First-principles data

Formula & Case & Method & Remark & Isotropic ¹³⁹La hyperfine coupling a [MHz] & Axial ¹³⁹La hyperfine coupling b (A∥ = a + 2b) [MHz] \\
\hline
hexagonal La$_2$O$_3$ & lanthanum-site vacancy (VLa), charge -2, spin 1/2, about Cs symmetry, nucleus: La with 8 O at 2.34 to 2.88 Å, 2.75 Å from the atom with the most spin & HSE & this charge is never the stable one; the state is in doubt; the isotropic part lacks core polarization & -22.2 & -1.54 \\